Computed values

Calculations on α-Sr3P2O8 (R-3m) with DFT (LDA) yield an ε(0) of 19.
Calculations on fluorite-type SiO2 (Fm-3m) with DFT (PBEsol) yield an ε(0) of 38. As measured, SiO2 (amorphous) has a static permittivity of 3.78 (298 K).
With DFT (r2SCAN), we obtain for ThTi2O6 (C2/c) (+1% uniaxial strain along [010]) an ε(0) of 35.
With DFT (PBEsol), we obtain for B1 aluminium nitride (ε_biax = -1% in the (111) plane) an ε(0) of 17. As measured, unstrained AlN (P63mc) has a static permittivity of 8.7 (at 10 GHz).
Calculations on BaSe (Fm-3m) (on the lattice of SrSe) with DFT (PBE) yield an ε(0) of 12. Experimentally, unstrained BaSe (Fm-3m) has a static permittivity of 10.7.
Calculations on 1T-HfS2 (P-3m1) (-2.4% biaxial strain in the (0001) plane) with PBE+D3(BJ) yield an ε(0) of 32. Experimentally, unstrained HfS2 (CdI2 type, P-3m1) has a static permittivity of 20.5 (in the basal plane, 298 K, from oscillator fit to reflectance, infrared reflectance).
Calculations on orthorhombic zinc silicon nitride (Pna2₁) (-0.75% uniaxial deformation along [100]) with DFT (PBEsol) yield an ε(0) of 10.
Calculations on TlSbO₂ (P4mm) with PBE+D3(BJ) yield an ε(0) of 19.